Computed values

## Fe4Ni3 in P-1
r2SCAN+rVV10 results
highest magnetic moment on any atom: 2.92 μ_B
saturation magnetization: 1.98 T
modulus of the electron spin polarization P(E_F): 60 %
energy of the lowest non-ferromagnetic order relative to the ferromagnetic state: 51 meV per magnetic atom

## (010)-oriented GeTi₂Zr surface in Cmcm
r2SCAN results
E_surf: 1.75 J m-2

## As₂O₈SrZr in C2/m
r2SCANh results
net magnetization: 0.00 μ_B/atom

## (010)-oriented AuNSr₂ surface in Cmcm
r2SCAN results
E_surf: 0.53 J m-2

## Be₂MgN₂ in P-3m1
r2SCAN results
remark: no self-trapped carrier was found
hole self-trapping energy: 0.00 eV

## ZnBe2Te3 in Cc
r2SCAN+rVV10 results
ΔE_f: -0.48 eV/atom

## (001)-oriented As₂Np surface in P4/nmm
r2SCAN+rVV10 results
WF: 4.89 eV

## Ba₂Ca₃Cu₄O₁₂Tl₂ in I4/mmm
r2SCAN results
G: 58 GPa
Young's modulus: 146 GPa

## (211)-oriented Bi₃O₆Sm surface in Ia-3
r2SCAN results
E_surf: 0.52 J m-2

## In₂Sc₃Se₆ in C2/m
r2SCAN+rVV10 results
G: 29 GPa
Young's modulus: 72 GPa

## CrGaNi₁₄ in P4/mmm
r2SCAN results
ΔE_f: -0.05 eV/atom

## (101)-oriented Ir₃La₂Pb₅ surface in Ibam
r2SCAN results
remark: on (101), O next to La, H to Ir
E_ads(dissociated H₂O, adjacent fragments, r2SCAN): -1.33 eV

## AlNaP₃Sr₂ in C2/m
r2SCAN+rVV10 results
ΔE_f: -1.07 eV/atom

## YIn7Ga24O48 in Cm
B3LYP results
net magnetization: 0.00 μ_B/atom

## HfPt5Si in P4/mmm
r2SCAN results
K_0: 241 GPa

## Al₁₅Cu₁₆S₁₆SbSe₁₆ in C2
r2SCANh results
volume per atom: 20.2 Å3/atom

## (01-15)-oriented C₂Ti₂V surface in R-3m
r2SCAN results
E_surf: 1.94 J m-2

## BeSe₄Zn₃ in P-43m, Ag_Zn defect
the study of a defect in DD-RSH-CAM (in r2SCAN's lattice) results
donor ionisation energy E_C − E_D calculated with DD-RSH-CAM: 3.48 eV
acceptor charge transition level (CTL) of the defect above E_V in DD-RSH-CAM: 0.83 eV
deepest defect level from the nearest band edge (DD-RSH-CAM): 0.83 eV

## (410)-oriented BeGd₂O₅Sr surface in Pnma
r2SCAN results
E_surf: 0.99 J m-2

## Er(OH)Se in P21/m
r2SCAN+rVV10 results
volume per atom: 15.9 Å3/atom

## Fe₅Ni₇ in C2/m
r2SCAN+rVV10 results
highest magnetic moment on any atom: 2.99 μ_B
saturation magnetization: 1.69 T
modulus of the electron spin polarization P(E_F): 56 %
energy of the lowest non-ferromagnetic order relative to the ferromagnetic state: 66 meV per magnetic atom

## CaO₃Sn₂ in Pnma, v_Ca defect
the study of a defect in DD-RSH-CAM (with r2SCAN+rVV10's lattice and size correction) results
acceptor charge transition level (CTL) of the defect above E_V in DD-RSH-CAM: 1.77 eV
deepest defect level from the nearest band edge (DD-RSH-CAM): 0.84 eV

## AgCa₂O₆Sb in P2₁/c
r2SCAN+rVV10 results
K_0: 112 GPa

## (22-1)-oriented Hf₅N₂ surface in C2/c
LDA results
E_surf: 2.25 J m-2